| Crystal | Symmetry | Functional | Splitting between the spin-up and spin-down conduction band minima [eV] | Energy of the next band above the CBM at the same k-point, relative to the CBM [eV] | Smallest energy separation to the next band among states near the valence band maximum [eV] | Effective hole mass mh* along the direction of smallest mass [m₀] | Hole effective mass in the heaviest direction [m₀] | Magnitude of the exchange splitting of the valence band edge [eV] |
|---|---|---|---|---|---|---|---|---|
| La₂C₃N₆ | R-3c, No. 167 | a calculation of effective masses (r²SCAN on HSE06's structure, without spin-orbit coupling) | 0.00 | 0.13 | 0.00 | 1.52 | 8.27 | 0.00 |